Simulation summary

1. C6H16Cl2N2O3 (P21): r²SCAN+rVV10 shifted to the HSE06 gap n(0) 1.63, clamped-ion dielectric permittivity ε(∞) 2.65, refractive index at 589 nm 1.64, Δn (long-wavelength limit) 0.038, Δn(589 nm) 0.040, V<sub>d</sub> 64
2. tetragonal Cs<sub>2</sub>TaSBr<sub>5</sub> (I4mm, No. 107): r²SCAN+rVV10 band gap pressure coefficient -77.8 meV/GPa, calculated slope of E<sub>g</sub> versus the natural logarithm of volume 1.21 eV, calculated change in the smallest direct energy gap per unit volumetric strain 1.23 eV, bulk modulus (K) 15.5 GPa
3. Y2Ru3Ge5 (Ibam): DFT-r2SCAN D(E<sub>F</sub>) 0.15 per eV per atom
4. tetragonal NiPtZn<sub>2</sub> (I4/mmm, No. 139): DFT-r2SCAN formation energy from the elements -0.45 eV atom⁻¹
5. monoclinic ordered Y<sub>3</sub>BiTe<sub>0.5</sub>Se<sub>1.5</sub> (C2/m, No. 12): r²SCAN+rVV10 wavelength of the dip in reflectivity 540 nm, reflectivity at the dip 28 %
6. K2MnF5 (C2/c): r²SCAN+U total magnetic moment per atom 0.00 Bohr magnetons per atom
7. Ti9ZnGa2 (P4/mmm): DFT-r2SCAN K<sub>0</sub> 112 GPa
8. In4GaBi (Immm): DFT-r2SCAN hyperbolic bandwidth 0.00 eV, average interband ε₂ between 800 and 2500 nm 92
9. La8RuIr2Pd (P2/m): DFT-r2SCAN La 5d contribution to N(E<sub>F</sub>) in states per eV per La atom 0.93, La 4f contribution to N(E<sub>F</sub>) in states per eV per La atom 0.088, Ru 4d contribution to N(E<sub>F</sub>) in states per eV per Ru atom 0.19, Ir 5d contribution to N(E<sub>F</sub>) in states per eV per Ir atom 0.11, Pd 4d contribution to N(E<sub>F</sub>) in states per eV per Pd atom 0.080
10. Ba2BN2F (Pnma): DFT-HSE06 calculated E<sub>gap</sub> 3.69 eV
11. orthorhombic PaIrS<sub>4</sub> (Cccm, No. 66): DFT-r2SCAN DOS-weighted average of E − E<sub>VBM</sub> over occupied S 3p states -2.98 eV
12. triclinic Cs<sub>2</sub>HgZn<sub>2</sub>Br<sub>6</sub> (P-1, No. 2): r²SCAN+rVV10 electric field gradient V<sub>zz</sub> at Cs -3.15 ×10²¹ V/m², Cs quadrupolar asymmetry parameter η<sub>Q</sub> 0.22, modulus of the cesium nuclear quadrupole coupling e²Qq/h 0.261 MHz, max. NQR freq. (Cs) 0.056 MHz, electric field gradient V<sub>zz</sub> at Zn -5.16 ×10²¹ V/m², Zn quadrupolar asymmetry parameter η<sub>Q</sub> 0.82
13. tetragonal Ba<sub>4</sub>P<sub>2</sub>O (I4/mmm, No. 139): DFT-HSE06 calculated E<sub>gap</sub> 1.28 eV
14. BIr2Zn (Cmcm, no. 63): DFT-r2SCAN wavelength of the dip in reflectivity 700 nm, reflectivity at the dip 44 %
15. triclinic Mg(HF)<sub>2</sub>(AsF<sub>6</sub>)<sub>2</sub> (P-1, No. 2): DFT-HSE06 calculated E<sub>gap</sub> 7.96 eV
16. rhombohedral Hf<sub>5</sub>S<sub>8</sub> (R-3m, No. 166): DFT-r2SCAN hyperbolic bandwidth 0.00 eV, average interband ε₂ between 800 and 2500 nm 9.8